Sr2Zn2BiSbF2 (P4mm), on the lattice of Ba2Zn2BiSbF2 / DFT (PBEsol) / lowest optical phonon at the zone centre (negative if imaginary): 25.37 cm⁻¹
MgTe (R-3m), +2% uniaxial strain along [11-20], other dimensions held / rVV10 / lowest optical phonon at the zone centre (negative if imaginary): 57.47 cm⁻¹
GeSbO2I (I4mm, no. 107) / SevenNet-0 (machine-learned potential) / lowest optical phonon at the zone centre (negative if imaginary): -45.09 cm⁻¹
ZrSe3 (P21/m, no. 11) / rVV10 / lowest optical phonon at the zone centre (negative if imaginary): 41.59 cm⁻¹